DFT results

Compound; Space group; Case; Theory; Remark; Enthalpy of formation [eV atom⁻¹]; observed
CuGe3Sc2; P-6m2; -; HSE06 hybrid DFT; -; -0.48; -
AgGa3Ir4; P4/mmm; -; DFT-LDA; -; -0.19; -
ordered Ti2Te2.5S0.5; C2/m; -; BEEF-vdW; doubtful: it includes the strain energy of another functional's geometry; -0.78; -
ScPtCuTl; F-43m; -; DFT (PBEsol); -; -0.45; -
Mg8O16Si3Ti; Pm; -; revTPSS; doubtful: it includes the strain energy of another functional's geometry; -2.86; -
NbS; P4/nmm; -; RPA@r2SCAN; -; -0.97; -
Ag2GeS3; Cc; -; PET-OMat-S (machine-learned potential); -; -0.23; Ag2GeS3 (Cmc21): formation enthalpy -198 kJ/mol (298 K, EMF)
C4MoSiW2; P3m1; ordered, space group P3m1, 10% unlike pairs; HSE06 hybrid DFT; doubtful: it includes the strain energy of another functional's geometry; 0.42; -
YLu2TaO7; Cmcm; -; HSE06 hybrid DFT; -; -3.57; -
Hf3NbN4; C2/c; -; optPBE-vdW; doubtful: it includes the strain energy of another functional's geometry; -1.70; -
Pt2S2Se4Ti; P-3m1; -; MS0; doubtful: it includes the strain energy of another functional's geometry; -0.72; -
calcium thioaluminate; I4/m; -; RPA@r2SCAN; -; -1.69; -
AsGaIn2P2; Imm2; -; DFT (PBEsol); -; -0.23; -
RuCuP; F-43m; -; PET-OMat-S (machine-learned potential); -; -0.24; -
BaFeO6SbSr; F-43m; -; r2SCAN meta-GGA; -; -2.41; -
IrRuSi3V; Pmm2; -; RPA@r2SCAN; -; -0.34; -
MnFe; P4/mmm; -; RPA@PBEsol; doubtful: it includes the strain energy of another functional's geometry; 0.17; -
BaHfO6Sn2; P4mm; -; DFT (PBEsol); -; -2.45; -
Hf3Sc3CoSb2; P-62m; -; r2SCAN meta-GGA; -; -0.60; -
F6NiRb; R-3m; -; DFT-LDA; -; -2.05; -
Ag4InY; Cmmm; -; PET-OMat-S (machine-learned potential); -; -0.18; -
AgF6Tc; R-3; -; r2SCAN meta-GGA; -; -1.96; -
S2Se2Te2Ti2W; P3m1; -; r2SCAN meta-GGA; doubtful: it includes the strain energy of another functional's geometry; -0.82; -
MnCu2B4; Immm; -; r2SCAN+rVV10; doubtful; 0.05; -
AsHgP; I212121; -; DFT (PBEsol); -; 0.06; -
Bi2SnZr3; Cmcm; -; PET-OMAD-S (machine-learned potential); -; -0.47; -
Mg3Se2Te; P3m1; -; HSE06 hybrid DFT; -; -1.27; -
AlCoCu; Imma; -; r2SCAN meta-GGA; doubtful: it includes the strain energy of another functional's geometry; -0.07; -
Hf3PtSb2Zr3; P-62m; -; TPSS; doubtful: it includes the strain energy of another functional's geometry; -0.75; -
WNiCu; Cmmm; -; r2SCAN meta-GGA; -; 0.30; -
OSc2Ti; P63/mmc; -; DFT (PBEsol); -; -1.50; -
AgCu5Sn2; Pmm2; -; TPSS; doubtful: it includes the strain energy of another functional's geometry; -0.01; -